Calculated properties

compound & case & method & remark & thermochemical threshold E$_{th}$(0 K) [eV] \\
\hline
CO⁺ + W(CO)(NO) + 2e⁻ fragmentation channel of gas-phase W(CO)$_2$(NO) under electron impact & - & r²SCAN-D4//ωB97X-D3(BJ) & not checked against measurements & 16.13 \\
the gas-phase dissociative electron attachment e⁻ + N2H2 → N2H⁻ (as loosely held pieces) + H & parent molecule: diazene & B2GP-PLYP-D3(BJ)//ωB97X-D3(BJ) & not checked against measurements & 1.57 \\
gas-phase dissociative electron attachment e⁻ + SeH(OEt) → Se(OEt)⁻ + H & - & B2GP-PLYP-D3(BJ)//ωB97X-D3(BJ) & not checked against measurements & 1.08 \\
gas-phase ion-pair formation e⁻ + MoCpMe → MoMe⁺ + Cp⁻ + e⁻ & - & B2GP-PLYP-D3(BJ)//ωB97X-D3(BJ) & not checked against measurements & 8.95 \\
electron attachment to an isolated GeCl$_3$(OCH$_2$CF$_3$) molecule with dissociation into neutral GeCl$_3$ and the OCH$_2$CF$_3$⁻ anion & - & r²SCAN-D4//ωB97X-D3(BJ) & not checked against measurements & 1.00 \\
the gas-phase dissociative ionization e⁻ + AlMe(PH3) → AlMe⁺ + PH3 + 2 e⁻ & - & B2GP-PLYP-D3(BJ)//ωB97X-D3(BJ) & not checked against measurements & 7.80 \\
dissociation of an isolated CHClI$_2$ molecule into CHI$_2$ and Cl⁻ upon capture of a free electron & - & PBE0-D3(BJ)//ωB97X-D3(BJ) & not checked against measurements & -0.47 \\
gas-phase electron-impact ion-pair formation InOI + e⁻ → InO⁺ (weakly bound complex) + I⁻ + e⁻ & - & CCSD(T)//ωB97X-D3(BJ) & not checked against measurements & 8.17 \\
the gas-phase dissociative ionization e⁻ + RuO3 → RuO2⁺ + O + 2 e⁻ & - & PBE0-D3(BJ)//ωB97X-D3(BJ) & not checked against measurements & 14.06 \\
gas-phase dissociative electron attachment e⁻ + AsMe2(SMe) → AsMe2⁻ + SMe & - & PBE0-D3(BJ)//ωB97X-D3(BJ) & not checked against measurements & 2.02 \\
gas-phase dissociative ionization e⁻ + BMeBr → BBr + CH3⁺ + 2 e⁻ & - & r²SCAN-D4//ωB97X-D3(BJ) & not checked against measurements & 13.20 \\
gas-phase dissociative electron attachment e⁻ + Si(OMe)3(O2CH) → Si(OMe)2(O2CH) + OCH3⁻ & - & B2GP-PLYP-D3(BJ)//ωB97X-D3(BJ) & not checked against measurements & 3.56 \\
ion-pair process e⁻ + Mn(CO)5 → [Mn(CO)4]⁻ + [CO]⁺ + e⁻ (gas phase) & - & ωB97M-V//ωB97X-D3(BJ) & not checked against measurements; far from the other functionals & 13.97 \\
capture of a free electron by vapor-phase Te(CF$_3$)$_2$ with dissociation to Te(CF$_3$)⁻ + CF$_3$ & - & ωB97M-V//ωB97X-D3(BJ) & not checked against measurements & -0.42 \\
ion-pair process e⁻ + AlCl3(AsH3) → [AlCl3]⁻ + [AsH3]⁺ + e⁻ (gas phase) & - & PBE0-D3(BJ)//ωB97X-D3(BJ) & not checked against measurements & 8.96 \\
dissociative electron ionisation of an isolated CH$_2$I$_2$ molecule into CH$_2$I⁺, atomic iodine and 2 outgoing electrons & - & ωB97M-V//ωB97X-D3(BJ) & - & 10.45 \\